- wurtzite ZnO (P63mc), Mg–Cu defect pair (Mg(Zn)–Cu(Zn)), q = 0, S = 1/2, approximately C1 symmetry: DD-PBE0 on HSE06 geometries spin population summed over all Cu atoms 0.80 electrons, spin population summed over all Mg atoms 0.00 electrons, spin population summed over all O atoms 0.19 electrons, spin population summed over all Zn atoms 0.01 electrons